Calculations on YAu2Ga2 (I4/mmm, no. 139) with PET-MAD-S 1.6 (machine-learned potential) yield a ΔEf of -0.64 eV per atom.
With HSE06, we obtain for InBiSbTe (P-1, no. 2) (remark: doubtful: it includes the strain energy of another functional's geometry) a ΔEf of -0.13 eV per atom.
With r2SCAN, we obtain for Co2IrAl3 (P4/mmm) a ΔEf of -0.71 eV per atom.
Calculations on HgAlSe (P-6m2, no. 187) with PBEsol yield a ΔEf of -0.36 eV per atom.